First-principles data

Calculations on NiAg (R-3m, No. 166) with AM05 yield a formation enthalpy of 0.21 eV atom⁻¹.

With BEEF-vdW, we obtain for Pb3STe2 (P-3m1, No. 164) a volume per atom of 33.4 Å³/atom.